crystal & symmetry & case & method & strain-induced change in total energy [meV atom⁻¹] & average of the two in-plane principal stresses (tension taken as positive) [GPa] \\
\hline
Y3Sc2GaN6 & P3m1 & +0.8% biaxial strain in the (11-20) plane & PBEsol & 1.745 & 2.894 \\